Computed values

Cu7Pt4 in #1 was studied in r²SCAN, where its electrons per atom (filled shells, Pt 5d) equals 9.2, its band centre from the Fermi level (filled shells, Pt 5d) equals -3.35 eV, its electrons per atom (filled shells, Cu 3d) equals 9.8 and its band centre from the Fermi level (filled shells, Cu 3d) equals -2.61 eV. Within r²SCAN, CaNi3In2 in P6/mmm is found to have an elastic constant (C11) of 149 GPa, an elastic constant (C12) of 50.2 GPa, an elastic constant (C13) of 71.9 GPa, an elastic constant (C33) of 224 GPa and an elastic constant (C44) of 57.4 GPa. S3SeSn4 in #31 was studied in r2SCAN+SOC, where its valence spin splitting equals 5 meV and its conduction spin splitting equals 0.00 meV. Pb2ScInBr8 in P2/m was studied in r2SCAN+rVV10 shifted to the HSE06 gap, where its theoretical onset above band gap equals 0.26 eV, its onset of direct absorption at 10 per μm equals 2.73 eV, its direct absorption at 589 nm equals 0.00 per μm and its efficiency of an ideal solar cell 0.5 μm thick by direct absorption equals 11.8 %. Within r²SCAN, As2HfTi in #187 is found to have a resistivity times mean free path along worst axis of 40.7 ×10⁻¹⁶ Ω m². Within r²SCAN, CuLi3Np2Se6 in #12 is found to have an electron effective mass of 17.00 electron masses. Within r²SCAN, Au4Ba5Zn in #123 is found to have a formation energy of -0.6 eV per atom. Au3Ga2Sn in #51 was studied in r²SCAN, where its plasma frequency equals 5.82 eV, its rms Fermi velocity equals 8.96 ×10⁵ m/s, its resistivity times mean free path equals 13.8 ×10⁻¹⁶ Ω m², its lowest plasma frequency equals 4.46 eV, its highest plasma frequency equals 6.97 eV and its resistivity times mean free path along best axis equals 10.2 ×10⁻¹⁶ Ω m². Within r2SCAN shifted to the HSE06 gap, Sb2O2(Se2O5)(SeO3)2 in Pc is found to have a refractive index at 589 nm (at 8° from c) of 1.97, a refractive index at 589 nm (along b) of 1.97 and a refractive index at 589 nm (nearly perpendicular to the bc plane) of 2.04. C10H8F3NO3S in P21 was studied in r2SCAN+rVV10, where its electron mass (at 14° from [10−1]) equals 3.4 m_e, its electron mass (along b) equals 5.8 m_e and its electron mass (at 21° from [101]) equals 6.3 m_e. Within r²SCAN, RuZnZr2 in #123 is found to have a states at the Fermi level per eV per atom of its element (Zr 4d) of 0.44, a states at the Fermi level per eV per atom of its element (Ru 4d) of 0.19 and a states at the Fermi level per eV per atom of its element (Zn 3d) of 0.007. Within r²SCAN, filled skutterudite Fe4P12Tb is found to have a unscreened plasma energy of free electrons of 1.58 eV, a lowest plasmon of 21.68 eV, a sunlight absorbed by an opaque piece of 57 %, a daylight through a 10 nm film of 24 % and a mean interband ε2 from 800 to 2500 nm of 4.6. LaMg3Co8 in R3m was studied in r²SCAN, where its nearest neighbours (Co–Co) equals 2.39 Å, its nearest neighbours (Mg–Co) equals 2.76 Å and its nearest neighbours (La–Co) equals 2.88 Å. Within r2SCAN+rVV10, TlPaCl5 in C2/c is found to have an electron mass (at 2° from c) of 11 m_e. FeGeNi in #11 was studied in r²SCAN, where its electrons per atom (filled shells, Ge 4p) equals 3.1 and its band centre from the Fermi level (filled shells, Ge 4p) equals -4.53 eV. Within r²SCAN, Mo2VW5 in #139 is found to have a field gradient Vzz (V) of -0.09 ×10²¹ V/m², a field gradient's asymmetry (V) of 0.00, a quadrupole coupling size (V) of 0.114 MHz, a highest NQR line (V) of 0.024 MHz, a field gradient Vzz (Mo) of -0.74 ×10²¹ V/m² and a field gradient's asymmetry (Mo) of 0.58.